Computed values

compound, system, theory, remark, result
bare Mo(110), "band of the C-C stretch of CH bonded to two C and Mo (mixed with the bend of CH bonded to two C and Mo; bend of CH bonded to two C and two Mo; the 2nd highest in wavenumber of 3 such; 2 modes per cell) at the reacting site after the step aniline → NHPh* + H* (aniline dissociates at a bond to H), 1.1 nm² cell", rev-vdW-DF2, the product may have lower forms, bond length averaged over the stretching bonds 1.449 angstrom
hydroxylated alpha-Al2O3 (0001) carrying 15.3 × 10¹⁴ bridging OH/cm², "band of the Al-O stretch of O bonded to two Al and Ru (mixed with the bend of CH bonded to two C and Ru; one mode per cell) at the reacting site after the step O-H* + Ru(EtCp)2 → O-Ru(EtCp)* + EtCpH, supercell cross-section 1.4 nm²", rev-vdW-DF2, the product may have lower forms, bond length averaged over the stretching bonds 1.784 angstrom
2×1-reconstructed (100) face of silicon with one hydrogen atom chemisorbed on every dimer atom, "band of the Si-H stretch of SiH bonded to three Si (the 3rd highest in wavenumber of 3 such; one mode per cell) at the reacting site after the step Si-H* + Ir(acac)3 → Si-Ir(acac)2* + Hacac, supercell cross-section 1.2 nm²", rev-vdW-DF2, the product may have lower forms, bond length averaged over the stretching bonds 1.511 angstrom
"hydroxylated MgO(111), with 13.1 bridging OH per nm²", "band of the C-H stretch of CH3 bonded to N (mixed with the antisymmetric C-H stretch of CH3 bonded to N; the 2nd highest in wavenumber of 3 such; 5 modes per cell) at the reacting site after the step O-H* + Hf(NMe2)4 → O-Hf(NMe2)3* + HNMe2, 0.9 nm² cell", r²SCAN+rVV10, the product may have lower forms, bond length averaged over the stretching bonds 1.104 angstrom; longitudinal Cartesian force constant between the bonded atoms 26.7 eV/Å²; contribution of the assigned motion to the band 80 %
"Ru(0001), with a quarter layer of O in hcp hollows (2×2)", "band of the antisymmetric C-H stretch of CH3 bonded to Ru (2 modes per cell) at the reacting site after the step InMe3 → InMe2* + Me*, supercell cross-section 1.0 nm²", r²SCAN+rVV10, the product may have lower forms, bond length averaged over the stretching bonds 1.098 angstrom; longitudinal Cartesian force constant between the bonded atoms 29.0 eV/Å²
amorphous SiO2 with a surface OH density of 4.1 nm⁻², "band of the O-H stretch of hydrogen-bonded OH bonded to Si (the highest in wavenumber of 3 such; one mode per cell) at the reacting site after the step O-H* + SiMe3(OEt) → O-SiMe2(OEt)* + CH4, supercell cross-section 1.5 nm²", GGA-PBEsol, "one small patch, and a learned potential made the glass; the product may have lower forms", bond length averaged over the stretching bonds 1.003 angstrom
bare Ir(111), "band of the symmetric Mo-F stretch of F bonded to Ir and Mo (mixed with the Ir-Mo stretch of Mo bonded to five F and Ir; skeletal bend at Mo bonded to five F and Ir; the lower in wavenumber of 2 such; one mode per cell) at the reacting site after the step MoF6 → MoF5* + F*, 1.0 nm² cell", rev-vdW-DF2, the product may have lower forms, bond length averaged over the stretching bonds 2.146 angstrom
amorphous InGaZnO4 with a surface OH density of 6.9 nm⁻², "band of the antisymmetric Al-C stretch of CH3 bonded to Al (mixed with the skeletal bend at Al bonded to two C and two O; one mode per cell) at the reacting site before the step O-H* + O-AlMe2* → (O)2AlMe* + CH4 (earlier: AlMe3 monomer binds at O-H and loses Me as CH4), supercell cross-section 1.2 nm²", rev-vdW-DF2, "one small patch, and a learned potential made the glass", bond length averaged over the stretching bonds 1.978 angstrom